Calculated properties

| Compound | System | Functional | Remark | Result |
|---|---|---|---|---|
| Ge(100)-(2×1):H (one H on each dimer atom) after adsorbing 3.1 HCl per nm² | reaction HCl(g) → HCl(surface, split or whole), A = 1.28 nm² per surface cell | rev-vdW-DF2//r2SCAN+rVV10 | r2SCAN+rVV10 missed its lab check on metals; a rebuilt layer, which a real surface needn't reach | integral reaction energy at this coverage, averaged from zero coverage -0.44 eV; ΔE_r averaged over the coverage interval starting at 2.3 nm⁻² and ending at this coverage -0.14 eV |
| Cl_O in a-InGaZnO4 (cooling rate 270 K/ps) | site mean | DD-PBE0 | a learned potential made the glass; not checked against measurements | ΔE_rxn of O vacancy filling (½Cl2 reference, charge 0 → +1, E_F = E_C, negative when favored) -1.59 eV |
| HfF2* dissociation to HfF* + F* on the HfN(100) surface exposing both Hf and N | - | rev-vdW-DF2 | this method puts whole depositions too far uphill | energy of reaction with all species adsorbed separately 1.03 eV |
| subsurface interstitial O under the Si/Ti-terminated TiSi(210) surface | axes b < c < a, 1.0 O atoms/nm², most stable site 2.15 to 4.3 Å deep | rev-vdW-DF2 | - | maximum relaxation distance of any host atom 0.22 Å; host deformation energy 0.72 eV |
| hydrogen interstitial (H_i) in amorphous In-Hf oxide with In:Hf = 5:1 | n = 18 electron-trap sites, E_F = E_CBM | HSE | a learned potential made the glass; not checked against measurements | fraction of sites where charge state +1 has the lowest formation energy 100 % |
| W(C6H6)2(gas) + 6 H2O(gas) → W(solid) + C6H6(gas) + 6 CO(gas) + 9 H2(gas) | - | rev-vdW-DF2 | this method missed its lab check, putting depositions too far uphill | reaction energy from total electronic energies 7.65 eV; free energy of reaction, ΔG_r, at 200 °C and a partial pressure of 1 bar for each gas -0.08 eV; free energy of reaction, ΔG_r, at 300 °C and a partial pressure of 1 bar for each gas -1.29 eV; free energy of reaction, ΔG_r, at 400 °C and a partial pressure of 1 bar for each gas -2.52 eV |
| F-terminated β-Ga2O3(010) (11.6 F/nm²) | ligand transfer F* + CH3OH → OCH3* + HF, which hands OCH3 to a top Ga atom (originally bonded to 3 F and 2 O), A = 1.37 nm² per surface cell | r2SCAN+rVV10 | the surface is metastable, as it has a lower form | length of the O–Ga bond formed in the reaction, in the product geometry 1.98 Å |
| interstitial O near the a-SiO2/a-InGaZnO4 interface | 4.7 Å into amorphous InGaZnO4 from interface 1, bonded to 1 Ga + 1 In + 1 O at charge +2 and to 2 Ga + 2 In at charge -2 | HSE | one site in one model; the defect moves or rebonds away from this site; its depth differs with its charge; this method missed its lab check | effective Hubbard correlation energy U of the defect at charge +1 -0.31 eV |